First-principles data

We ran RPBE on CuNi2B (space group C2/m) (remark: on (001)) and found that its double layer's capacitance in RPBE is 18.1 μF/cm² and its potential of zero charge in RPBE is -0.27 V.
When Y2Si3O3N4 (space group P21) is calculated with r²SCAN+rVV10, the volume is 12 Å³/atom.
We ran DFT (r2SCAN) on the Mn2Y2O7(211) surface (space group Fd-3m) (remark: with the NH3 split) and found that its adsorption energy of NH3 on a metal or metalloid ion is -2.50 eV.
When CoTe2O5 (space group Pbcn) is calculated with r²SCAN+U, the shear modulus is 34 GPa and the Young's modulus is 89 GPa.
We ran the study of adsorption in HSE06 (starting from r²SCAN+rVV10's structures) on the (001) surface of Bi2Se3 (space group C2/m) and found that its adsorption energy of CO by HSE06 is 0.02 eV.
When W18Si36C (space group Pm) (no spin) is calculated with DFT (r2SCAN), the energy of formation is -0.2 eV/atom.
We ran DFT (r2SCAN) on the (211) surface of Ac2InTe (space group Fm-3m) and found that its surface energy is 0.4 J/m2.
We ran DFT (r2SCAN) on CoFeMn14 (space group P4/mmm) and found that its net moment is 0.6 μB/atom.